First-principles data

NaBr (100) grown on PrOBr (001); r2SCAN+rVV10; work of separation 0.357 J/m²; shortest distance across 2.91 Å; interface dipole -0.304 eV
RuAl (110) grown on Ca2AsI (10-14); r2SCAN+rVV10 (remark: this method failed a lab check: work of separation); work of separation 1.69 J/m²
hexagonal BN (0001) grown on AlN (10-10); r2SCAN+rVV10; work of separation 0.521 J/m²; shortest distance across 1.64 Å; interface dipole -0.0889 eV
P63mc InN(11-20) on Fd-3m Ge(110), fit 3; r2SCAN+rVV10; work of separation 1.64 J/m²; shortest distance across 1.94 Å; interface dipole -0.105 eV